Computed values

crystal  space group  case  functional  remark  result
pair of neutral Tc and Pb atoms in vacuum  -  lowest electronic state found, relative to the separated-atom limit  scalar-relativistic ωB97M-V  not checked against measurements; lacks spin-orbit coupling, which matters here  interaction energy (1.1 Å apart) 191.8 eV; interaction energy (1.2 Å apart) 126.8 eV; interaction energy (1.3 Å apart) 84.38 eV; interaction energy (1.4 Å apart) 56.25 eV; interaction energy (1.5 Å apart) 37.47 eV; interaction energy (1.6 Å apart) 24.69 eV
low-cristobalite SiO$_{2}$ (101) facet terminated by single silanols at 4.9/nm²  -  Hf atom (bonded to 4 O, and to 2 O of the surface) of intact adsorbed Hf(OMe)4, adsorbed at an areal density of 0.61/nm²  r2SCAN ΔSCF on r2SCAN+rVV10 geometries  not checked against measurements; less sure for a transition metal in a compound  core-level Hf 4f7/2 binding-energy shift (relative to Hf bonded to 4 O in gaseous Hf(OMe)4) 0.17 eV; initial-state part of the Hf 4f7/2 shift (relative to Hf bonded to 4 O in gaseous Hf(OMe)4) 0.86 eV; final-state (screening) part of the Hf 4f7/2 shift (relative to Hf bonded to 4 O in gaseous Hf(OMe)4) -0.69 eV
a 4-atom Rh cluster on Si(111), with one CH3 on each top Si atom  -  lowest form found, unreacted with the surface  HSE06+D3(BJ)//r2SCAN+rVV10  the same calculation in r2SCAN+rVV10 missed its lab check; may include a change of the surface itself; an atom lies within the surface; includes the cost of raising sunken adatoms to the surface; rests on an intact structure that is metastable against reacting with the surface  binding energy per atom against isolated adatoms (positive if bound) -2.10 eV
amorphous multicomponent oxide with In, Ga and Zn cations in a mole ratio of 3:1:2  -  O atom (bonded to 1 In, 1 Ga and 2 Zn; 3.76 Å from the defect) at interstitial H (charge -1; as a hydroxyl; nearest metals Zn at 2.3 Å, Zn at 2.5 Å, In at 2.8 Å, In at 2.8 Å and Zn at 2.9 Å)  r2SCAN meta-GGA  not checked against measurements; a learned potential made the glass; it may ionize in a larger cell; metals trap two of the electrons, and in HSE06 such forms are almost never as stable as charge +1; without the cell's charged background, about 0.2 eV higher per unit of positive charge; with the core hole its sign may differ  initial-state O 1s binding-energy shift (relative to its element's mean in the defect-free film) 0.11 eV; initial-state O 1s binding-energy shift (relative to the same atom without the defect) -0.14 eV
the reaction cyclo[CCH(O)CH2CH2CCHCH2CH2]* + O* → cyclo[CCH(O)CH2CH2CCHCH2CH]* + OH* on Ru(0001)  -  -  optB88-vdW//rev-vdW-DF2  not checked against measurements  reaction energy (each species adsorbed separately) 0.45 eV
InGaZnO$_{4}$ (amorphous, quench rate = 3 K/ps)  -  O atom (neighbours Zn at 1.98 Å (which has 4 O), In at 2.08 Å (5 O), In at 2.13 Å (5 O), In at 2.54 Å (4 O); 3.09 Å from the defect) at an O vacancy (charge 0; the missing O was bonded to 3 In; nearest metals In at 1.9 Å, In at 2.0 Å, In at 2.1 Å, Zn at 2.9 Å and Ga at 3.4 Å)  r2SCAN meta-GGA  such values missed their lab check; a learned potential made the glass  quadrupole coupling C_Q of ¹⁷O -2.83 MHz; field-gradient asymmetry η 0.60
cadmoselite (CdSe)  -  N$_\text{i}$  DD-RSH-CAM  a lower state may be missing; a charge may not be stable; this method missed its lab check  highest stable charge 2 e; lowest stable charge -1 e
CoSi$_{2}$  Fm$\bar{3}$m  self-supporting film (orientation (100), thickness 0.44 nm), thickness 3 atomic layers, two Si-terminated surfaces, T = 300 K, I ∥ [011]  RPBE on rescaled r2SCAN geometries  not checked against measurements  ballistic conductance per width (Fermi level shifted by -0.2 eV) 7.29 G₀/nm; ballistic conductance per width (Fermi level shifted by -0.1 eV) 7.73 G₀/nm; ballistic conductance per width (Fermi level shifted by +0.1 eV) 7.77 G₀/nm; ballistic conductance per width (Fermi level shifted by +0.2 eV) 7.96 G₀/nm
zinc-blende AsGa  -  F$_\text{As}$, charge state 0, off-center F resembling a vacancy-interstitial pair, defect density 1e20 cm⁻³, RTA at 300 K  PBEsol (partly with r2SCAN force constants) + T-matrix and Boltzmann transport  the same calculation in r2SCAN missed its lab check  phonon frequency (below which 50% of the heat is carried) 1.1 THz; phonon mean free path (below which 50% of the heat is carried) 270 nm
a-Al$_{2}$O$_{3}$ with a surface OH coverage of 7.2 per nm²  -  reaction O-H* + AlMe2(OiPr) → O-AlMe(OiPr)* + CH4 (AlMe2(OiPr) = isopropoxodimethylaluminium) at a full inhibitor layer of acetylacetone (enol) (bound by Hacac + OH* → C5H7O2* + H2O; 3.6 per nm²), less one molecule per cell,, A = 1.11 nm², P = 10 Pa  transition-state theory on ωB97M-V//r2SCAN+rVV10  not checked against measurements; one patch of a glass that a learned potential made; the slab has a lower form; with estimated vibrations  log10 of the rate constant of the reaction from the adsorbed state in s⁻¹ (250 °C) 3.2
t-ZrO$_{2}$ (P42/nmc)  -  in-plane lattice fixed to the polar phase's (111) plane at +2% biaxial strain, most stable orientation of this phase  r2SCAN+rVV10  not checked against measurements  shortest edge of the pseudocubic cell 5.114 Å; middle edge of the pseudocubic cell 5.115 Å; longest edge of the pseudocubic cell 5.249 Å
SiClF$_{3}$ on the Si-terminated IrSi(011) surface (axes b < a < c)  -  -  detailed balance with unit sticking on r2SCAN+rVV10//rev-vdW-DF2  the same calculation in rev-vdW-DF2 missed its lab check on binding energies  log10 of the desorption rate constant in s⁻¹ (200 °C) 12.0; log10 of the desorption rate constant in s⁻¹ (300 °C) 12.5; log10 of the desorption rate constant in s⁻¹ (400 °C) 12.9
pair of neutral V and Nb atoms in vacuum  -  lowest-energy electronic solution found, head-on encounter, energy as E$_{CM}$  scalar-relativistic PBE0  not checked against measurements  distance of closest approach (at 1 eV) 1.566 Å; distance of closest approach (at 3 eV) 1.505 Å; distance of closest approach (at 10 eV) 1.378 Å; distance of closest approach (at 30 eV) 1.215 Å; distance of closest approach (at 100 eV) 0.999 Å; distance of closest approach (at 300 eV) 0.798 Å
the gas-phase dissociative electron attachment e⁻ + MgClBr → MgBr + Cl⁻  -  -  ωB97M-V//ωB97X-D3(BJ)  not checked against measurements  thermochemical threshold energy at 0 K 1.19 eV
O vacancy with two H inside, in amorphous InGaZnO (cation ratio In:Ga:Zn = 2:1:2)  -  site average  HSE06 (relaxed in HSE06) + transition-state theory with r2SCAN prefactors  a learned potential made the glass; not checked against measurements  log10 of the lowest-barrier hop's rate per second (charge 0, H moves among the metals, at 100 °C) 5.4; log10 of the lowest-barrier hop's rate per second (charge 0, H moves among the metals, at 250 °C) 7.6; log10 of the lowest-barrier hop's rate per second (charge 0, H moves among the metals, at 400 °C) 8.8
product complex of the gas-phase protolysis Ru(EtCp)(dmpd) + N2H4 → Ru(NH2NH)(dmpd) + EtCpH  -  singlet; EtCpH: 1-ethylcyclopentadiene, dmpd: 2,4-dimethylpentadienyl  r2SCAN-D4//ωB97X-D3(BJ)  not checked against measurements  enthalpy at 298 K relative to the separated reactants 55.1 kJ/mol